Computed values

formula, symmetry, method, result
BiBa₂RbO₅, Immm, r2SCAN meta-GGA, "rms displacement at 298 K (Bi, a) 0.068 Å; rms displacement at 298 K (Bi, b) 0.074 Å; rms displacement at 298 K (Bi, c) 0.061 Å; rms displacement at 298 K (O, a) 0.119 Å; rms displacement at 298 K (O, b) 0.129 Å; rms displacement at 298 K (O, c) 0.101 Å"
Mn₄NiO₈, C2/m, r2SCAN+U, "rms displacement at 298 K (Ni, a) 0.066 Å; rms displacement at 298 K (Ni, b) 0.073 Å; rms displacement at 298 K (Ni, c) 0.074 Å; rms displacement at 298 K (Mn, a) 0.086 Å; rms displacement at 298 K (Mn, b) 0.053 Å; rms displacement at 298 K (Mn, c) 0.068 Å"
GaZnAsS, R3m, r2SCAN meta-GGA, "rms displacement at 298 K (Zn, c) 0.098 Å; rms displacement at 298 K (Zn, perpendicular to c) 0.109 Å; rms displacement at 298 K (Ga, c) 0.094 Å; rms displacement at 298 K (Ga, perpendicular to c) 0.090 Å; rms displacement at 298 K (As, c) 0.086 Å; rms displacement at 298 K (As, perpendicular to c) 0.085 Å"
PdCoTeO₆, P3̄1c, r2SCAN+U, "rms displacement at 298 K (O, c) 0.077 Å; rms displacement at 298 K (O, perpendicular to c) 0.072 Å"
CoWP₂, P6₃/mmc, r2SCAN meta-GGA, "rms displacement at 298 K (W, c) 0.045 Å; rms displacement at 298 K (W, perpendicular to c) 0.053 Å; rms displacement at 298 K (Co, c) 0.057 Å; rms displacement at 298 K (Co, perpendicular to c) 0.070 Å; rms displacement at 298 K (P, c) 0.068 Å; rms displacement at 298 K (P, perpendicular to c) 0.057 Å"
Bi2MgZrO6, R3, r2SCAN meta-GGA, "rms displacement at 298 K (O, c) 0.096 Å; rms displacement at 298 K (O, perpendicular to c) 0.097 Å"
Mg2MnNb2O8, C2/c, r2SCAN+U, "rms displacement at 298 K (Mg, a) 0.087 Å; rms displacement at 298 K (Mg, b) 0.073 Å; rms displacement at 298 K (Mg, c) 0.071 Å; rms displacement at 298 K (Mn, a) 0.081 Å; rms displacement at 298 K (Mn, b) 0.084 Å; rms displacement at 298 K (Mn, c) 0.077 Å"
BaTiO3, C2/c, r2SCAN meta-GGA, "rms displacement at 298 K (Ba, a) 0.097 Å; rms displacement at 298 K (Ba, b) 0.108 Å; rms displacement at 298 K (Ba, c) 0.085 Å; rms displacement at 298 K (Ti, a) 0.080 Å; rms displacement at 298 K (Ti, b) 0.089 Å; rms displacement at 298 K (Ti, c) 0.070 Å"
NaGeNbO₅, P2₁/c, r2SCAN meta-GGA, "rms displacement at 298 K (Na, a) 0.135 Å; rms displacement at 298 K (Na, b) 0.101 Å; rms displacement at 298 K (Na, c) 0.185 Å; rms displacement at 298 K (Ge, a) 0.072 Å; rms displacement at 298 K (Ge, b) 0.066 Å; rms displacement at 298 K (Ge, c) 0.077 Å"
KLaSiC₄N₈, P2₁2₁2, r2SCAN meta-GGA, "rms displacement at 298 K (Si, a) 0.109 Å; rms displacement at 298 K (Si, b) 0.085 Å; rms displacement at 298 K (Si, c) 0.086 Å; rms displacement at 298 K (C, a) 0.125 Å; rms displacement at 298 K (C, b) 0.110 Å; rms displacement at 298 K (C, c) 0.114 Å"
PbOHCl, Pnma, r2SCAN meta-GGA, "rms displacement at 298 K (H, a) 0.218 Å; rms displacement at 298 K (H, b) 0.307 Å; rms displacement at 298 K (H, c) 0.183 Å; rms displacement at 298 K (Cl, a) 0.145 Å; rms displacement at 298 K (Cl, b) 0.159 Å; rms displacement at 298 K (Cl, c) 0.159 Å"
UBa₃TlS₆, R3̄c, r2SCAN+rVV10, "rms displacement at 298 K (Tl, c) 0.118 Å; rms displacement at 298 K (Tl, perpendicular to c) 0.165 Å; rms displacement at 298 K (Ba, c) 0.111 Å; rms displacement at 298 K (Ba, perpendicular to c) 0.106 Å; rms displacement at 298 K (U, c) 0.087 Å; rms displacement at 298 K (U, perpendicular to c) 0.081 Å"
MgNa₂SiO₄, Pc, r2SCAN meta-GGA, "rms displacement at 298 K (Na, a) 0.122 Å; rms displacement at 298 K (Na, b) 0.115 Å; rms displacement at 298 K (Na, c) 0.111 Å; rms displacement at 298 K (Mg, a) 0.085 Å; rms displacement at 298 K (Mg, b) 0.083 Å; rms displacement at 298 K (Mg, c) 0.083 Å"
AlFe₄VSi₂, R3̄m, r2SCAN meta-GGA, "rms displacement at 298 K (Si, c) 0.057 Å; rms displacement at 298 K (Si, perpendicular to c) 0.057 Å"
spodiosite-type Ca₂PO₄Cl, -, r2SCAN meta-GGA, "rms displacement at 298 K (Ca, a) 0.090 Å; rms displacement at 298 K (Ca, b) 0.079 Å; rms displacement at 298 K (Ca, c) 0.087 Å; rms displacement at 298 K (P, a) 0.067 Å; rms displacement at 298 K (P, b) 0.067 Å; rms displacement at 298 K (P, c) 0.070 Å"
ordered Hg₀.₅Cd₀.₅Te, R3m, r2SCAN+rVV10, "rms displacement at 298 K (Hg, c) 0.205 Å; rms displacement at 298 K (Hg, perpendicular to c) 0.216 Å; rms displacement at 298 K (Cd, c) 0.168 Å; rms displacement at 298 K (Cd, perpendicular to c) 0.175 Å; rms displacement at 298 K (Te, c) 0.150 Å; rms displacement at 298 K (Te, perpendicular to c) 0.160 Å"
Sr3ZnON2, P4/mmm, r2SCAN meta-GGA, "rms displacement at 298 K (N, c) 0.087 Å; rms displacement at 298 K (N, perpendicular to c) 0.094 Å"
Cd3TeS2, Fdd2, r2SCAN+rVV10, "rms displacement at 298 K (S, a) 0.129 Å; rms displacement at 298 K (S, b) 0.122 Å; rms displacement at 298 K (S, c) 0.123 Å"
ScAuSrS₃, P2₁/m, r2SCAN meta-GGA, "rms displacement at 298 K (Sr, a) 0.105 Å; rms displacement at 298 K (Sr, b) 0.089 Å; rms displacement at 298 K (Sr, c) 0.139 Å; rms displacement at 298 K (Au, a) 0.107 Å; rms displacement at 298 K (Au, b) 0.088 Å; rms displacement at 298 K (Au, c) 0.117 Å"
Ag₃F₄, P6₃/m, r2SCAN meta-GGA, "rms displacement at 298 K (Ag, c) 0.147 Å; rms displacement at 298 K (Ag, perpendicular to c) 0.173 Å; rms displacement at 298 K (F, c) 0.195 Å; rms displacement at 298 K (F, perpendicular to c) 0.191 Å"
LaBiO3, Pnma, r2SCAN meta-GGA, "rms displacement at 298 K (La, a) 0.084 Å; rms displacement at 298 K (La, b) 0.083 Å; rms displacement at 298 K (La, c) 0.085 Å; rms displacement at 298 K (Bi, a) 0.083 Å; rms displacement at 298 K (Bi, b) 0.109 Å; rms displacement at 298 K (Bi, c) 0.080 Å"
Mg2Ni2Ta2O9, P-3c1, r2SCAN+U, "rms displacement at 298 K (Mg, c) 0.078 Å; rms displacement at 298 K (Mg, perpendicular to c) 0.068 Å; rms displacement at 298 K (Ni, c) 0.068 Å; rms displacement at 298 K (Ni, perpendicular to c) 0.066 Å; rms displacement at 298 K (Ta, c) 0.052 Å; rms displacement at 298 K (Ta, perpendicular to c) 0.058 Å"
Sn₂HgMgP₄, I4̄, r2SCAN+rVV10, "rms displacement at 298 K (Mg, c) 0.117 Å; rms displacement at 298 K (Mg, perpendicular to c) 0.113 Å; rms displacement at 298 K (Hg, c) 0.143 Å; rms displacement at 298 K (Hg, perpendicular to c) 0.135 Å; rms displacement at 298 K (Sn, c) 0.096 Å; rms displacement at 298 K (Sn, perpendicular to c) 0.099 Å"
Ni₅Ba₆O₁₅, R32, r2SCAN+U, "rms displacement at 298 K (Ba, c) 0.090 Å; rms displacement at 298 K (Ba, perpendicular to c) 0.081 Å; rms displacement at 298 K (Ni, c) 0.071 Å; rms displacement at 298 K (Ni, perpendicular to c) 0.070 Å; rms displacement at 298 K (O, c) 0.085 Å; rms displacement at 298 K (O, perpendicular to c) 0.089 Å"